DFT results

At the r2SCAN level, RbSrLaWO6 (space group F-43m) shows an electron effective mass of 0.69 m₀.
According to PBEsol, half-Heusler TiNiSi has a lattice parameter a of 5.517 Å, a D_calc of 5.326 g/cc and a nearest-neighbor distance averaged over all atoms of 2.389 Å.